Simulation summary

Formula  Symmetry  System  Method  Remark  Result
splitting of InF2(H2O)-OIn(OH)2(H2O) (In2O3 model cluster) at the In–O bond by H2O2 (its O–O bond remaining unbroken) under aqueous conditions  -  3 further explicit waters, etchant at 1 mol/L, a path on which the metal first binds the new group  LC-ωPBE-D3(BJ)/SMD//B3LYP-D4  this method missed its lab check; includes the metal's uptake of water; the metal may hold too few waters; forms with a further bridge, which can be much lower, were left out  G_rel of the reactant complex (RC) at 25 °C, with the infinitely separated reactants set to zero -59.3 kJ mol⁻¹; Gibbs energy of activation Δ‡G for TS1 measured from the isolated reactants (formation of the In-O bond, 25 °C) -33.9 kJ mol⁻¹; G_rel of the 1st intermediate (intact bond, new metal-bound group other than H2O, T = 25 °C, referenced to separated reactants) -55.4 kJ mol⁻¹; G(INT2) − G(separated reactants) at 25 °C (bond intact, new non-aqua ligand on the metal) -53.7 kJ mol⁻¹; G_rel of the product complex (25 °C, reference: infinitely separated reactants) -33.6 kJ mol⁻¹
a free-standing (101) film of 8 cation layers cut from polar orthorhombic (Pca21) HfO2  -  polar axis c, 1×2 cell, with 1 × (F⁻ added on the positive face and O replaced by F on the negative face) per 73 Å² cell  one-shot HSE06 on r2SCAN+rVV10 orbitals and geometries  not checked against measurements; the bare film is only metastable  ionization energy shift with respect to the bare film (referenced to the bulk band edge, average of both faces) 0.39 eV
thermal ALD of Mo on Mo(110) from Mo(acac)3, then AlH3(N(CH3)3)  -  doses: 10 Pa for 2 s then 100 Pa for 10 s, with 5 s purges, acac: acetylacetonate  a mean-field microkinetic model on rev-vdW-DF2 (worse than guessing on published processes)  this model missed its lab check; the precursor already loosens a ligand as it lands; the model has no sink for the precursor's carbon, so any that stays limits growth; the cycles deposit an excess of the co-reactant's metal, with solid AlN favoured; the co-reactant alone keeps depositing its own metal  net growth per cycle (GPC) of Mo at 400 °C 0.00 atoms/nm²
gaseous RhH(CO)  -  name: carbonylhydridorhodium  G0W0@ωB97X-D3(BJ)//ωB97X-D3(BJ)  not checked against measurements  binding energy of occupied level 7, counted from the highest, with levels of like energy grouped 15.6 eV; binding energy of occupied level 8, counted from the highest, with levels of like energy grouped 18.6 eV; binding energy of occupied level 9, counted from the highest, with levels of like energy grouped 34.3 eV
TiN(111) with the next N layer sites fully taken by O and one third of the O capped with H  -  band of the symmetric Si-C stretch of CH3 bonded to Si (one mode per cell) at the reacting site after the step O-H* + SiMe3(NMe2) → O-SiMe3* + HNMe2, 0.9 nm² cell  r2SCAN+rVV10  an idealized termination; the product may have lower forms  mean internuclear distance r of the bonds taking part in the stretch 1.861 angstrom; Cartesian force constant of the bonded pair projected onto the bond axis 14.9 eV/Å²
hydroxylated hexagonal (wurtzite) ZnO(10-10) with terminal OH at 3.0, bridging OH at 3.0 and H2O at 3.0 per nm²  -  N atom (in C6H18HfN3; bonded to 2 C and Hf; one of 3 alike) of the adsorbed product of the step O-H* + Hf(NMe2)4 → O-Hf(NMe2)3* + HNMe2, coverage 0.75 per nm²  PBEsol ΔSCF on r2SCAN+rVV10 geometries  its lab check passed, but had no case like this; the product may have lower forms  BE(N 1s) relative to E_vac of the surface prior to adsorption (single-line experimental calibration) 402.06 eV
gaseous SiI  -  name: iodosilylidyne radical  binary-encounter-Bethe (BEB) theory on Hartree-Fock orbitals with an ωB97M-V threshold  this method missed its lab check  peak electron-impact total ionization cross section (TICS) 9.65 Å²
amorphous In-Zn-O with In:Zn = 1:2  -  Zn atom (bonded to 4 O at 1.87 to 2.23 Å), defect-free, quenched sample 7  LAK on r2SCAN geometries  such values missed their lab check; a learned potential made the glass; the sign means little, as η is near 1  ⁶⁷Zn quadrupolar coupling constant C_Q -32.3 MHz
monoclinic zirconium(IV) oxide  P21/c  Al_Zr–N_O complex, charge +3, spin 1/2, on the O site with 3 Zr at a mean 2.09 Å, about C1 symmetry, nucleus: Zr with 6 O at 2.01 to 2.28 Å and 1 N at 2.86 Å, 2.86 Å from the atom with the most spin  PBEsol on HSE06 geometries  the isotropic part lacks core polarization  Zr-91 spin-dipolar hyperfine constant A_dip (A∥ = A_iso + 2A_dip) -2.23 MHz
4H-SiC  P63mc  Mo on Si's site, 4H polytype, charge 0, spin 1, on the quasi-cubic site of Si, about C3v symmetry, nucleus: C with 4 Si at 1.88 to 1.89 Å, 4.35 Å from the atom with the most spin, mean of 6 alike  r2SCAN on HSE06 geometries  in a test radical the isotropic part was over 25% off the all-electron value  isotropic ¹³C hyperfine coupling constant 1.72 MHz; ¹³C anisotropic hyperfine parameter b (A∥ = a + 2b) 0.32 MHz
(101) surface of α-cristobalite SiO2 with 4.9 Q³ silanols/nm²  -  band of the symmetric Ru-C stretch of CH bonded to two C and Ru (mixed with the skeletal bend at Ru bonded to seven C and O; one mode per cell) at the reacting site before the step O-Ru(C5H5)(CO)2* + H2O → O-Ru(OH)(CO)2* + CpH (earlier: RuCpEt(CO)2 binds at O-H and loses Et as C2H6), 1.6 nm² cell  rev-vdW-DF2  not checked against measurements; less sure, as it couples to atoms that were held  out-of-plane IR intensity per cell 2.6 km/mol
α-In2Se3-structured AlGaS2Se monolayer ordered S-Al-Se-Ga-S from its bottom face  -  the polar form is the one with its fourfold metal below, uniform polarization reversal at fixed lattice, starting with the fourfold metal below and sixfold above, s is the path length over all atoms  r2SCAN+rVV10  not checked against measurements  height of the central anion above the average metal height at s = 2.49 Å -0.05 angstrom; height of the central anion above the average metal height at s = 2.82 Å -0.13 angstrom; height of the central anion above the average metal height at s = 3.16 Å -0.20 angstrom; height of the central anion above the average metal height at s = 3.57 Å -0.28 angstrom; height of the central anion above the average metal height at s = 3.92 Å -0.32 angstrom; height of the central anion above the average metal height at s = 4.25 Å -0.35 angstrom